Simulation summary

rev-vdW-DF2 predicts that an ordered monolayer of the carboxylic acid C7H6O2 (R-COOH → RCOO* + H*, R = phenyl, H* on a surface anion) on bare tetragonal SrTiO3(001), TiO2-ended (4.95 molecules per nm², 3 per cell) has an average number of molecule–surface bonds of 1.33 per molecule and an average O(molecule)–Ti(surface) bond distance of 1.99 Å.
rev-vdW-DF2 predicts that an ordered monolayer of the phosphonic acid C6H7O3P (R-PO(OH)2 → RPO3* + H2, R = phenyl) on bare Au(111) (4.58 molecules per nm², 2 per cell) (remark: without the herringbone reconstruction) has an average number of molecule–surface bonds of 3 per molecule and an average O(molecule)–Au(surface) bond distance of 2.14 Å.
rev-vdW-DF2 gives an ordered monolayer of the phosphonic acid C6H7O3P (R-PO(OH)2 → RPO3H* + ½ H2, R = phenyl) on bare (100)-oriented TiC surface (3.06 molecules per square nanometre, with 2 in the computational cell) an average number of molecule–surface bonds of 2 per molecule and an average O(molecule)–Ti(surface) bond distance of 2.06 Å.
rev-vdW-DF2 predicts that an ordered monolayer of C6H6O (R-OH → RO* + ½ H2, R = phenyl) on bare Al(111) (4.84 molecules per nm², 2 per cell) has an average number of molecule–surface bonds of 1.5 per molecule and an average O(molecule)–Al(surface) bond distance of 1.87 Å.
rev-vdW-DF2 gives an ordered monolayer of the carboxylic acid C13H26O2 (R-COOH → RCOO* + H*, R = dodecyl, H* on a surface anion) on bare (0001) surface of α-Al2O3 (2.56 molecules per square nanometre, with 1 in the computational cell) an average number of molecule–surface bonds of 2 per molecule and an average O(molecule)–Al(surface) bond distance of 1.88 Å.
rev-vdW-DF2 predicts that an ordered monolayer of the amine C6H7N (R-NH2 → RNH2*, R = phenyl) on bare θ-TaN(0001), ending in Ta (4.48 molecules per nm², 2 per cell) (remark: a ring has leant over, and binds through its carbons) has an average number of molecule–surface bonds of 7 per molecule, an average C(molecule)–Ta(surface) bond distance of 2.41 Å and an average N(molecule)–Ta(surface) bond distance of 2.47 Å.